crystal  case  theory  remark  thermochemical onset at 0 K [eV]
gas-phase dissociative electron attachment e⁻ + iPrOH → CH3CH(CH2)OH⁻ + H  parent molecule: isopropanol  ωB97M-V//ωB97X-D3(BJ)  not checked against measurements  3.69
reaction RuF₂Cl₂(g) + e⁻ → RuFCl₂⁺(g) + F(g) + 2e⁻  -  PBE0-D3(BJ)//ωB97X-D3(BJ)  not checked against measurements; a ground state's spin is unsure  12.91